| formula | space group | method | enthalpy of mixing ΔH<sub>mix</sub> with respect to pure P63/mmc titanium and P63/mmc silver [meV atom⁻¹] |
|---|---|---|---|
| Ti<sub>3</sub>Ag | No. 44 | EAM (force field) | -7.999 |